1. tetragonal Al$_3$NiPtRu in P4mm, #99: r2SCAN meta-GGA density 9.185 g/cc, mean nearest-neighbour (NN) spacing 2.544 Å, lattice parameter a 3.032 Å, unit-cell edge length c 8.571 Å, average distance from the Pt site to its 14 nearest neighbors 2.787 Å
2. SrRuIrO6 in P312: PBEsol+SOC electronic density of states near the Fermi level (within about 0.2 eV) 0.478 states/eV per atom, maximum atom-resolved spin moment 0.723 μB, max. abs. orbital moment on a single atom 0.030 μB
3. trigonal InCdTlCl$_6$ in P312, #149: PET-MAD-S 1.6 (machine-learned potential) VRH shear modulus G 6.49 GPa, E$_{Hill}$ 17.45 GPa, second-order elastic constant C$_{11}$ 37.42 GPa, second-order elastic constant C$_{12}$ 20.52 GPa, second-order elastic constant C$_{13}$ 13.54 GPa, second-order elastic constant C$_{33}$ 17.07 GPa
4. tetragonal Zn$_2$Pd$_3$Mo in P4/mmm, #123: r2SCAN meta-GGA density 10.61 g/cc, mean nearest-neighbour (NN) spacing 2.665 Å, lattice parameter a 2.798 Å, unit-cell edge length c 10.92 Å, average distance from the Mo site to its 12 nearest neighbors 2.787 Å
5. downeyite (selenious anhydride), +0.75% shear strain between [110] and [001]: HSE06+D3(BJ) computed E$_g$^dir 5.458 eV, E$_{strain}$ 0.022 meV atom⁻¹, tangential stress 0.061 GPa
6. Pb4Zn2Se5Te in P-3m1: MACE-MPA-0 (machine-learned potential) second-order elastic constant C$_{44}$ 21.15 GPa, VRH Poisson's ratio 0.407, polycrystalline longitudinal sound velocity 2.838 km/s, aggregate shear-wave velocity V$_S$ 1.122 km/s, Debye characteristic temperature from elastic data 126.1 K
7. Y2Ir2In in Immm: DFT (PBEsol) bulk modulus K 125 GPa
8. rhombohedral BiLi$_2$NaBr$_6$ in R$\bar{3}$, #148: PBEsol+D3(BJ) computed E$_g$^dir 3.544 eV
9. rhombohedral ZnMg$_2$Cd$_2$Se$_5$ in R3m, #160: PET-MAD-S 1.6 (machine-learned potential) ΔH$_f$ -1.05 eV per atom
10. tetragonal BiZnTi in I4/mmm, #139, +5.4% shear strain between [110] and [001]: AM05 electronic density of states near the Fermi level (within about 0.2 eV) 0.660 states/eV per atom, E$_{strain}$ 7.917 meV atom⁻¹, tangential stress 2.371 GPa
11. orthorhombic Zn$_2$Mg$_2$Na$_4$Sb$_3$As in Fmm2, #42: r2SCAN meta-GGA orientationally averaged effective hole mass (harmonic average) 0.223 m₀, frequency of the highest optical mode at Γ in the computed cell 289.1 cm^-1
12. tetragonal TlKSe$_2$ in I4/mcm, #140: r2SCAN meta-GGA mean electronic dielectric constant ε$_∞$ 6.606, long-wavelength index of refraction (isotropic average) 2.570
13. rock-salt GaTe in Fm-3m: HISS+SOC electronic density of states near the Fermi level (within about 0.2 eV) 0.375 states/eV per atom, average Fermi velocity 11.90 10⁵ m/s
14. monoclinic Ag$_2$SiTe$_3$ in P2$_1$/c, #14: DFT (PBEsol) bulk modulus K 33 GPa
15. triclinic Ga$_3$NPBi in P1, #1: PET-OMat-S (machine-learned potential) volume per atom 20.4 Å3/atom
16. triclinic PtNa$_2$IBr$_5$ in P1, #1: HSE06+D3(BJ) orientationally averaged effective hole mass (harmonic average) 0.920 m₀, VRH shear modulus G 9.64 GPa, E$_{Hill}$ 24.68 GPa, frequency of the highest optical mode at Γ in the computed cell 239.0 cm^-1, formation energy referenced to the R$\bar{3}$ phases of Na$_2$PtI$_6$ and Na$_2$PtBr$_6$ 2.792 meV atom⁻¹, VRH Poisson's ratio 0.280
17. trigonal AlInSrGe$_2$ in P3m1, #156: WC electronic density of states near the Fermi level (within about 0.2 eV) 0.131 states/eV per atom
18. tetragonal Mg$_2$NaRbP$_2$ in P4mm, #99: SG4 average electron effective mass 0.19 m₀
19. orthorhombic Ag$_2$W$_2$NbTa$_3$ in Pmm2, #25, on the lattice of Ta3NbW2Ru2: DFT (PBEsol) electronic density of states near the Fermi level (within about 0.2 eV) 0.809 states/eV per atom
20. CaAg2In in I4/mmm: HSE06 hybrid DFT electronic density of states near the Fermi level (within about 0.4 eV) 0.357 states/eV per atom
21. monoclinic PbIn$_2$Br$_2$I$_2$ in C2/m, #12: WC computed E$_g$^dir 1.393 eV
22. Mg3N2 in P63/mmc, +1% biaxial strain in the (0001) plane: HSE06 hybrid DFT computed bandgap energy 2.50 eV [lab value: unstrained Mg3N2 (anti-bixbyite, Ia-3): band gap = 2.8 eV]
23. monoclinic BiO$_2$ (dibismuth tetroxide) in C2/c, #15, -2.4% uniaxial strain along [100]: DFT-LDA softest optical mode frequency at q = 0 (negative if unstable) 61.05 cm^-1
24. Mg2SiGeSb4 in I-4: HSE06 hybrid DFT density 4.303 g/cc, mean nearest-neighbour (NN) spacing 2.650 Å, lattice parameter a 6.401 Å, unit-cell edge length c 11.99 Å, mean nearest-neighbour (NN) distance of germanium for a coordination number of 4 2.651 Å, mean nearest-neighbour (NN) distance of silicon for a coordination number of 4 2.582 Å